SnBi2Sb2 (space group P3m1), (0001) surface by r²SCAN+rVV10 → specific surface energy 0.35 J m-2
Zn3ZrTi2N6 (space group P31m) by r²SCANh → calculated energy gap 2.40 eV